Crystal & Case & Functional & Remark & Reaction energy [eV] \\
\hline
clean Si$_{0.5}$Ge$_{0.5}$(100) p(2×2) with asymmetric dimers & etch step (*Ge)(*Si)(*SiI)GeI → (*Ge)(*Si)GeI2 + *Si (I moving from its neighbour; once the site has reacted with 1 I2), 1.22 nm² surface cell & rev-vdW-DF2//r2SCAN+rVV10 & not checked against measurements; one random arrangement of the alloy; other bonds change too; the product isn't quite the equation's & 0.31 \\